Calculated properties

monoclinic HfO2, W dopant on a Hf site complexed with a C dopant on an O site, charge -1, spin 1/2, on the O site with 4 Hf at a mean 2.20 Å, about C1 symmetry, nucleus: Hf with 6 O at 2.06 to 2.24 Å and 1 C at 2.29 Å, 3.53 Å from the atom with the most spin; HSE06 hybrid DFT; net spin on the atom (in its Voronoi cell): -0.007 electrons; net p spin on the atom (in its PAW sphere): -0.001 electrons; net d spin on the atom (in its PAW sphere): -0.005 electrons